First-principles data

Task: estimate the PBE0-D3(BJ)/SMD//B3LYP-D4 with no outer waters result for the displacement of one H2O from [Zn(H2O)6]²⁺(aq) by C4H4O4²⁻(aq) to form [Zn(C4H4O4)(H2O)5](aq) (ligand, in any protonation state: succinate) (remark: the same calculation in ωB97M-V/SMD missed its lab check; the method's mean absolute error on like measurements is 8.8 log units).
Answer: log K for binding at 25 °C 11.6

Task: estimate the HSE06 on r2SCAN geometries result for a Ga atom (bonded to 4 O; 3.09 Å from the defect) at interstitial H (charge +1; as a hydroxyl; nearest metals Ga at 2.4 Å, Zn at 2.7 Å, Zn at 2.9 Å, Zn at 2.9 Å and Ga at 3.1 Å) in a-InGaZnO4 at a low density of 5.24 g/cm³ (remark: such values missed their lab check; a learned potential made the glass).
Answer: ⁷¹Ga QCC (C_Q) -19.4 MHz

Task: estimate the ωB97M-V//r2SCAN+rVV10 result for the ligand transfer F* + AlCl(CH3)2 → Cl* + AlF(CH3)2, which hands Cl to a top Al atom (originally bonded to 3 O and 3 F; already with 1 Cl in place of as many F) on fluorinated α-Al2O3(0001) with 15.3 F/nm² (1.37 nm² surface cell) (remark: not checked against measurements; a surface atom is also pulled from its site).
Answer: reaction energy to the adsorbed products, referenced to the separated reactants, excluding desorption 0.47 eV

Task: estimate the ωB97X-D3(BJ) result for the transition state of the gas-phase silylation Rh(acac)3 + SiH4 → Rh(SiH3)(acac)2 + Hacac (singlet path; Hacac: acetylacetone (enol), acac: acetylacetonate).
Answer: r_Rh–O (breaking bond) 2.01 Å, Mayer bond order of the breaking Rh–O bond 0.63, r_H–Si (breaking bond) 1.79 Å, Mayer bond order of the breaking H–Si bond 0.21, incipient Rh–Si bond distance 2.43 Å and Mayer bond order of the incipient Rh···Si bond 0.79

Q: What does r2SCAN+rVV10 give for Mo single atom on defective free-standing 1H-WSe2 monolayer with a seven-atom vacancy (1 W + its 6 Se neighbours) (adsorbed state, relaxed)?
A: The q_Bader(Mo) is 0.63 e, the Hirshfeld-partitioned spin magnetization on Mo is 0.00 μ_B, the M_tot is 0 μ_B, the nearest-neighbor Mo–Se distance is 2.55 Å and the nearest-neighbor Mo–W distance is 2.87 Å.

Q: What does ωB97M-V//PBE0-D3(BJ) give for the gas-phase reaction [LiEt]2 → 2 LiEt?
A: The ΔH_diss at 298 K is 186.5 kJ mol⁻¹, the reaction free energy at 298 K and 1 bar is 138 kJ mol⁻¹, the reaction free energy at 500 K and 1 bar is 103 kJ mol⁻¹ and the reaction free energy at 700 K and 1 bar is 68 kJ mol⁻¹.

Task: estimate the optB88-vdW//rev-vdW-DF2 result for the reaction SiFN(CH3)2* → N(CH3)2* + SiF* on Si-terminated NiSi2(111) (remark: not checked against measurements).
Answer: energy of reaction with all species adsorbed separately 0.33 eV

Task: estimate the B2GP-PLYP-D3(BJ)//ωB97X-D3(BJ) result for the gas-phase ion-pair formation e⁻ + MoCp2Br2 → MoCpBr2⁺ + Cp⁻ + e⁻ (remark: not checked against measurements).
Answer: 0 K thermochemical limit for the reaction 8.44 eV

Q: What does detailed balance with unit sticking on RPBE//rev-vdW-DF2 give for HCN adsorbed on Al/Ir-terminated IrAl(110) (remark: the same calculation in rev-vdW-DF2 missed its lab check on binding energies)?
A: The log10 k_des (s⁻¹) at 200 °C is 11.9, the log10 k_des (s⁻¹) at 300 °C is 12.8 and the log10 k_des (s⁻¹) at 400 °C is 13.3.

Task: estimate the DFT (r2SCAN) result for monoclinic HfO2 (P21/c, no. 14) (baddeleyite, a < b < c, β = 100°, (010) biaxial loading, ε_xx = ε_yy > 0, σ_zz = 0 with z normal to the plane).
Answer: M_biaxial (small-strain limit) 269 GPa

Task: estimate the HSE06-D3(BJ)//r2SCAN+rVV10 result for the reaction O-H* + HfCl4 → O-HfCl3* + HCl at a full inhibitor layer of butylphosphonic acid (bound by BuPO3H2 + OH* → PC4H10O3* + H2O; 3.4 per nm²), less one molecule per cell, on amorphous MoO3 surface bearing 4.1 OH groups per square nanometer, a model of the native oxide on Mo metal (1.46 nm² supercell) (remark: not checked against measurements; from a constrained structure, not a true saddle; one patch of a glass that a learned potential made; the reference layer relaxed to a lower form).
Answer: apparent activation energy relative to the separated reactants -0.57 eV, E_a from the adsorbed state 0.62 eV and increase in TS energy caused by the inhibitor, relative to the uninhibited surface, each at its best site -0.06 eV

Q: What does ωB97M-V/SMD//B3LYP-D4 give for Si-H scission by HF2⁻ (aq., Si(GeH3)F2-H cluster for SiGe) (3 additional explicit H₂O, etchant at 1 mol L⁻¹, associative reaction path) (remark: this method missed its lab check)?
A: The ΔG(separated reactants → reactant complex) at 25 °C is 26.0 kJ mol⁻¹, the Gibbs energy change from the separated reactants to the first intermediate (adduct) at 25 °C is -2.6 kJ mol⁻¹, the ΔG‡ of TS2 (Si–F bond making with H transfer, 25 °C) measured from the separated reactants is 21.0 kJ mol⁻¹, the ΔG of the second intermediate vs. separated reactants (adduct, 25 °C) is 13.8 kJ mol⁻¹, the Gibbs energy of the third transition state relative to the separated reactants (Si-H breaks and H transfer, 25 °C) is 26.1 kJ/mol and the free energy of the product complex with respect to the isolated reactants at 25 °C is -116.8 kJ mol⁻¹.